{"compound": "Al2O3 on 4H-SiC(0001)", "system": "O atom (bonded to 3 Al at 1.79 to 1.80 Å; 2.0 Å from the defect's centre; 3.0 Å into the amorphous Al2O3 from the interface at the Si face (0001) of 4H-SiC) at interstitial H (charge -1; 2.9 Å into the amorphous Al2O3 from the interface at the Si face (0001) of 4H-SiC) in a stack", "method": "PBEsol ΔSCF on HSE06 geometries", "remark": "atoms' shifts narrowly missed their lab check; one small model of the interface; includes a wider rearrangement of the stack", "core-level O 1s binding-energy shift (relative to the mean line inside the amorphous Al2O3 without the defect) [eV]": -2.19, "initial-state part of the O 1s shift (relative to the mean line inside the amorphous Al2O3 without the defect) [eV]": -2.16, "final-state (screening) part of the O 1s shift (relative to the mean line inside the amorphous Al2O3 without the defect) [eV]": -0.03}
{"compound": "Ge(001)–Al2O3 interface", "system": "O atom (bonded to 1 Al at 1.90 Å and 2 Ge at 1.90 to 1.91 Å; 4.2 Å from the defect's centre; 0.6 Å into the amorphous Al2O3 from the interface) at a Ge dangling bond (backed by three Ge) with N in place of the Ge (charge 0; 1.2 Å into the Ge from the interface) in a stack", "method": "r2SCAN ΔSCF on HSE06 geometries", "remark": "atoms' shifts narrowly missed their lab check; one small model of the interface", "core-level O 1s binding-energy shift (relative to the mean line inside the amorphous Al2O3 without the defect) [eV]": 0.54}
{"compound": "amorphous indium-gallium oxide (2:1 In:Ga)", "system": "O atom (of a hydroxyl; neighbours In at 2.17 Å (which has 6 O), In at 2.29 Å (5 O), In at 2.38 Å (6 O); H at 0.985 Å; 0.98 Å from the defect) at interstitial H (charge -1; as a hydroxyl; nearest metals In at 2.4 Å, Ga at 2.4 Å, In at 2.6 Å, In at 2.6 Å and In at 3.1 Å)", "method": "LAK ΔSCF on r2SCAN geometries", "remark": "a learned potential made the glass; metals trap two of the electrons, and in HSE06 such forms are almost never as stable as charge +1; includes a lasting rearrangement of the glass; without the cell's charged background, about 0.2 eV higher per unit of positive charge", "core-level O 1s binding-energy shift (relative to its element's mean in the defect-free film) [eV]": 1.58}
{"compound": "monoclinic-phase HfO2(001) capacitor with Ti3AlC(001) electrodes", "system": "added O atom (bonded to 1 Al at 1.86 Å and 2 Hf at 2.02 to 2.20 Å; 1.9 Å into the monoclinic HfO2(001) from the electrode's outer plane) at interstitial O (1.9 Å into the monoclinic HfO2(001) from the electrode's outer plane) in a stack", "method": "PBEsol ΔSCF on r2SCAN geometries", "remark": "atoms' shifts narrowly missed their lab check; one small model of the interface; the stack's own moments are left out; the shift's zero is unsure by a few tenths of an eV", "core-level O 1s binding-energy shift (relative to the mean line 3 to 5.5 Å from the metal in the monoclinic HfO2(001) without the defect) [eV]": -0.80, "initial-state part of the O 1s shift (relative to the mean line 3 to 5.5 Å from the metal in the monoclinic HfO2(001) without the defect) [eV]": -0.51, "final-state (screening) part of the O 1s shift (relative to the mean line 3 to 5.5 Å from the metal in the monoclinic HfO2(001) without the defect) [eV]": -0.29}
{"compound": "TiN(111), with a full layer of NH in the places of the next N", "system": "O atom (in C4H10AlO; bonded to C and Al; accepting an H bond from N) of the adsorbed product of the step N-H* + AlMe2(OiPr) → N-AlMe(OiPr)* + CH4, coverage 1.08 per nm²", "method": "RPBE ΔSCF on r2SCAN+rVV10 geometries", "remark": "not checked against measurements; an idealized termination; the product may have lower forms; the hole is probably overscreened in this small cell", "core-level O 1s binding-energy shift (relative to O bonded to C and Al in gaseous AlMe2(OiPr), after adding the adsorbate-free surface's work function) [eV]": -2.82}
{"compound": "Al0.25Ga0.75N(0001)–Al2O3 interface structure", "system": "O atom (bonded to 3 Al at 1.83 to 2.03 Å; 1.4 Å from the defect's centre; 2.4 Å into the amorphous Al2O3 from the interface at the N face (000-1) of Al0.25Ga0.75N) at an O vacancy (charge +2; 1.7 Å into the amorphous Al2O3 from the interface at the N face (000-1) of Al0.25Ga0.75N) in a stack", "method": "HSE06 ΔSCF", "remark": "atoms' shifts narrowly missed their lab check; one small model of the interface; the glass has partly ordered; includes a wider rearrangement of the stack", "core-level O 1s binding-energy shift (relative to the mean line inside the amorphous Al2O3 without the defect) [eV]": 1.30}
{"compound": "SiO2 on the polar faces of 4H-SiC", "system": "O atom (bonded to 2 Si at 1.64 Å with an angle of 123°; 2.6 Å from the defect's centre; 1.7 Å into the amorphous SiO2 from the interface at the C face (000-1) of 4H-SiC) at an O vacancy (charge 0; 4.3 Å into the amorphous SiO2 from the interface at the C face (000-1) of 4H-SiC) in a stack", "method": "r2SCAN ΔSCF on HSE06 geometries", "remark": "atoms' shifts narrowly missed their lab check; one small model of the interface", "core-level O 1s binding-energy shift (relative to the mean line inside the amorphous SiO2 without the defect) [eV]": -0.31}
{"compound": "a-In–Ga–Zn–O with cation ratio In:Ga:Zn = 1:3:6", "system": "O atom (neighbours Zn at 1.91 Å (which has 4 O), In at 2.09 Å (5 O), In at 2.10 Å (5 O); 1.72 Å from the defect) at an O vacancy (charge +2; the missing O was bonded to 3 In and 1 Zn; nearest metals Zn at 2.4 Å, In at 2.4 Å, In at 2.5 Å, In at 2.7 Å and In at 2.9 Å)", "method": "HSE06 ΔSCF on r2SCAN geometries", "remark": "not checked against measurements; a learned potential made the glass; includes a lasting rearrangement of the glass; without the cell's charged background, about 0.2 eV higher per unit of positive charge", "core-level O 1s binding-energy shift (relative to its element's mean in the defect-free film) [eV]": -0.47}
{"compound": "clean β-Ga2O3(010) slab", "system": "O atom (bonded to C, and to 2 Ga of the surface) of intact adsorbed acetic acid, coverage = 0.73/nm2", "method": "HSE06 ΔSCF on r2SCAN+rVV10 geometries", "remark": "not checked against measurements; the surface is metastable, as it has a lower form; at best metastable, as a reacted form is lower; a bond of the surface opens", "core-level O 1s binding-energy shift (relative to O bonded to C in gaseous AcOH) [eV]": -0.91}
{"compound": "amorphous Ga-Zn oxide (Ga:Zn = 2:1)", "system": "O atom (neighbours Ga at 1.86 Å (which has 4 O), Ga at 1.87 Å (4 O), Ga at 1.90 Å (5 O)), defect-free, quenched sample 6", "method": "r2SCAN ΔSCF", "remark": "not checked against measurements; a learned potential made the glass", "core-level O 1s binding-energy shift (relative to its element's mean in the defect-free film) [eV]": 0.72}
{"compound": "a-SiO2 on monolayer MoS2", "system": "O atom (bonded to 2 Si at 1.61 Å with an angle of 137°; 5.3 Å from the defect's centre; 6.5 Å into the amorphous SiO2 from the interface) at an O vacancy (charge 0; 1.8 Å into the amorphous SiO2 from the interface) in a stack", "method": "HSE06 ΔSCF on HSE06+D3(BJ) geometries", "remark": "atoms' shifts narrowly missed their lab check; one small model of the interface", "core-level O 1s binding-energy shift (relative to the same atom without the defect) [eV]": -0.09}
{"compound": "a-In–Ga–Zn–O with cation ratio In:Ga:Zn = 2:1:3", "system": "O atom (of those within 4 Å) whose 1s level changes most at interstitial H (charge -1)", "method": "LAK ΔSCF on r2SCAN geometries", "remark": "not checked against measurements; a learned potential made the glass; without the cell's charged background, about 0.2 eV higher per unit of positive charge; some sites aren't minima in HSE06; some sites include a lasting rearrangement of the glass; most sites probably have a lower form", "core-level O 1s binding-energy shift (relative to its element's mean in the defect-free film, mean over the 3 sites where it's bonded to 1 In, 1 Ga and 1 Zn) [eV]": -0.51, "core-level O 1s binding-energy shift (relative to its element's mean in the defect-free film, mean over the 3 sites where it's bonded to 1 In, 1 Ga and 2 Zn) [eV]": -0.14, "core-level O 1s binding-energy shift (relative to its element's mean in the defect-free film, mean over the 3 sites where it's bonded to 1 In and 3 Zn) [eV]": 0.10}
{"compound": "SiO2(101) (α-cristobalite, single SiOH: 4.9 nm⁻²)", "system": "O atom (in C6H15O6Si; bonded to H and O; accepting an H bond from O, donating an H bond to O) of the adsorbed product of the step O-Si(OEt)3* + O3 → O-Si(OEt)2(OCHMe-OOOH)* (earlier: Si(OEt)4 binds at O-H and loses OEt as EtOH), coverage = 0.61/nm2", "method": "HSE06 ΔSCF on r2SCAN+rVV10 geometries", "remark": "not checked against measurements; the product may have lower forms; less sure, as electrons probably drifted into a level that the hole pulls down", "core-level O 1s binding-energy shift (relative to O bonded to O in gaseous O3) [eV]": -1.49}
{"compound": "melt-quenched amorphous InGaZnO4 (quench rate 270 K/ps)", "system": "O atom (neighbours In at 2.03 Å (which has 5 O), In at 2.07 Å (5 O), In at 2.10 Å (6 O); 2.58 Å from the defect) at an O vacancy with one H 4.6 Å away (charge +1; as H on metal; the missing O was bonded to 1 In and 3 Zn; the metals nearest to the vacant site are Zn at 1.9 Å, Zn at 2.3 Å, In at 2.6 Å, Zn at 2.9 Å and Ga at 3.2 Å)", "method": "HSE06 ΔSCF on r2SCAN geometries", "remark": "not checked against measurements; a learned potential made the glass; includes a lasting rearrangement of the glass; without the cell's charged background, about 0.2 eV higher per unit of positive charge", "core-level O 1s binding-energy shift (relative to its element's mean in the defect-free film) [eV]": -0.68}
{"compound": "amorphous HfO2 on amorphous SiO2", "system": "O atom (bonded to 3 Hf at 2.01 to 2.10 Å; 3.1 Å from the defect's centre; 2.7 Å into the amorphous HfO2 from the interface) at an O vacancy with added 2 H (charge -2; 1.1 Å into the amorphous HfO2 from the interface) in a stack", "method": "PBEsol ΔSCF on HSE06 geometries", "remark": "atoms' shifts narrowly missed their lab check; one small model of the interface", "core-level O 1s binding-energy shift (relative to the same atom without the defect) [eV]": -0.68, "initial-state part of the O 1s shift (relative to the same atom without the defect) [eV]": -0.65, "final-state (screening) part of the O 1s shift (relative to the same atom without the defect) [eV]": -0.03}
{"compound": "La-doped HfO2/SiO2 on Si(001)", "system": "O atom (bonded to 2 Si at 1.64 to 1.65 Å with an angle of 144°; 2.0 Å from the defect's centre; 0.1 Å into the Si from the Si/SiO2 interface at the channel's upper face) at a Si dangling bond (backed by two Si and one O) with added F (charge 0; 0.1 Å into the amorphous SiO2 from the Si/SiO2 interface at the channel's upper face) in a stack", "method": "HSE06 ΔSCF", "remark": "atoms' shifts narrowly missed their lab check; one small model of the interface", "core-level O 1s binding-energy shift (relative to the same atom without the defect) [eV]": 0.17}
{"compound": "hydroxyl-covered α-Al2O3(1-102) bearing 4.1 bridging and 4.1 terminal OH per nm²", "system": "O atom (bonded to H and C, and to Al of the surface; accepting an H bond from O, donating an H bond to O) of intact adsorbed MeOH, coverage = 0.82/nm2", "method": "r2SCAN ΔSCF on r2SCAN+rVV10 geometries", "remark": "not checked against measurements", "core-level O 1s binding-energy shift (relative to O bonded to H and C in gaseous MeOH) [eV]": -0.57, "initial-state part of the O 1s shift (relative to O bonded to H and C in gaseous MeOH) [eV]": 1.21, "final-state (screening) part of the O 1s shift (relative to O bonded to H and C in gaseous MeOH) [eV]": -1.78}
{"compound": "clean GaAs(110)", "system": "O atom (in OH; bonded to H, and to Ga of the surface) of the adsorbed product of the step H2O → OH* + H* (H2O dissociates at a bond to H), coverage = 0.74/nm2", "method": "HSE06 ΔSCF on r2SCAN+rVV10 geometries", "remark": "not checked against measurements; the product may have lower forms", "core-level O 1s binding-energy shift (relative to O bonded to 2 H in gaseous H2O) [eV]": -4.84}
{"compound": "amorphous gallium-zinc oxide (1:5 Ga:Zn)", "system": "O atom (neighbours Zn at 1.96 Å (which has 4 O), Zn at 1.97 Å (4 O), Zn at 2.04 Å (4 O), Zn at 2.05 Å (4 O)), pristine, quenched model 6", "method": "LAK ΔSCF on r2SCAN geometries", "remark": "not checked against measurements; a learned potential made the glass", "core-level O 1s binding-energy shift (relative to its element's mean in the defect-free film) [eV]": 0.44}
{"compound": "amorphous In-Zn oxide (In:Zn = 5:1)", "system": "O atom (neighbours Zn at 1.99 Å (which has 4 O), In at 2.10 Å (5 O), In at 2.20 Å (5 O), In at 2.38 Å (5 O); 3.97 Å from the defect) at an O vacancy (charge +2; the missing O was bonded to 4 In; nearest metals In at 2.2 Å, In at 2.2 Å, In at 2.4 Å, In at 2.4 Å and In at 3.0 Å)", "method": "r2SCAN ΔSCF", "remark": "not checked against measurements; a learned potential made the glass; without the cell's charged background, about 0.2 eV higher per unit of positive charge", "core-level O 1s binding-energy shift (relative to its element's mean in the defect-free film) [eV]": 0.67}
{"compound": "Si(111)–SiO2 interface", "system": "O atom (bonded to 2 Si at 1.62 to 1.67 Å with an angle of 137°; 3.2 Å from the defect's centre; 0.8 Å into the amorphous SiO2 from the interface) at interstitial H (charge -1; 2.4 Å into the amorphous SiO2 from the interface) in a stack", "method": "HSE06 ΔSCF", "remark": "atoms' shifts narrowly missed their lab check; one small model of the interface; a bond of the stack has broken", "core-level O 1s binding-energy shift (relative to the same atom without the defect) [eV]": -0.35}
{"compound": "a-HfO2 on monolayer MoS2", "system": "O atom (bonded to 4 Hf at 2.06 to 2.44 Å; 4.2 Å from the defect's centre; 4.0 Å into the amorphous HfO2 from the other interface) at an O vacancy (charge +2; 6.1 Å into the amorphous HfO2 from the interface) in a stack", "method": "HSE06 ΔSCF on HSE06+D3(BJ) geometries", "remark": "atoms' shifts narrowly missed their lab check; one small model of the interface; includes a wider rearrangement of the stack", "core-level O 1s binding-energy shift (relative to the mean line inside the amorphous HfO2 without the defect) [eV]": 0.67}
{"compound": "amorphous indium-zinc oxide (1:5 In:Zn)", "system": "O atom (of a hydroxyl; neighbours Zn at 1.91 Å (which has 4 O), Zn at 1.94 Å (4 O), Zn at 2.13 Å (5 O); H at 0.994 Å; 0.99 Å from the defect) at interstitial H (charge -1; as a hydroxyl; nearest metals Zn at 2.0 Å, Zn at 2.3 Å, Zn at 2.5 Å, Zn at 2.5 Å and Zn at 2.8 Å)", "method": "r2SCAN ΔSCF", "remark": "a learned potential made the glass; it may ionize in a larger cell; metals trap two of the electrons, and in HSE06 such forms are almost never as stable as charge +1; without the cell's charged background, about 0.2 eV higher per unit of positive charge", "core-level O 1s binding-energy shift (relative to its element's mean in the defect-free film) [eV]": 1.01}
{"compound": "amorphous In-Ga-Zn oxide (In:Ga:Zn = 3:1:1)", "system": "O atom (neighbours Zn at 1.91 Å (which has 4 O), Zn at 1.97 Å (3 O), In at 2.04 Å (4 O); 2.39 Å from the defect) at an O vacancy (charge 0; the missing O was bonded to 2 In and 2 Zn; nearest metals Zn at 1.6 Å, Zn at 1.8 Å, In at 1.8 Å, In at 2.5 Å and Zn at 3.7 Å)", "method": "HSE06 ΔSCF on r2SCAN geometries", "remark": "not checked against measurements; a learned potential made the glass", "core-level O 1s binding-energy shift (relative to its element's mean in the defect-free film) [eV]": -0.46}